Sn2Ta [I4/mcm, no. 140] was studied in PET-OMat-S (machine-learned potential), where its G_VRH equals 50.48 GPa, its VRH-averaged elastic modulus E equals 127.4 GPa, its elastic stiffness constant C11 equals 165.4 GPa, its elastic stiffness constant C12 equals 40.75 GPa, its elastic stiffness constant C13 equals 53.71 GPa and its elastic stiffness constant C33 equals 177.8 GPa.

Ba3CaMg4P4H4 [I4mm] was studied in DFT (PBEsol), where its volume per atom equals 20.2 Å³/atom.

As substituting for Au in β-Ti3Au [Pm-3n] (1 in 8) was studied in r2SCAN+SOC, where its energy of substitution equals -0.68 eV.

CsF4InK2 [Cm, no. 8] was studied in PET-MAD-S 1.6+D3(BJ) (machine-learned potential), where its volume per atom equals 22.0 Å³/atom.